First-principles data

monoclinic TiTaCu2 (space group P2/m, No. 10) | PBEsol | density of states within about 0.2 eV of the Fermi level: 0.754 states/eV per atom | mean Fermi velocity: 3.979 10⁵ m/s | shear modulus (Hill average): 35.52 GPa | Young's modulus (Hill average): 98.82 GPa | Poisson's ratio (Hill average): 0.391 | longitudinal speed of sound in a polycrystal: 4.394 km/s